Simulation summary

MgZnO2 (space group P-6m2), -0.8% uniaxial strain along [0001]
functional: DFT-PBEsol
lowest ω_opt(Γ) (< 0 if imaginary): 197.9 1/cm
ε∞ (isotropic average): 3.907
n_avg (long-wavelength limit, mean over directions): 1.977

Hf3ZrO8 (space group P-4m2), +2% biaxial strain in the (100) plane
functional: PET-MAD-S 1.6 (machine-learned potential)
cell volume per atom: 11.4 Å3/atom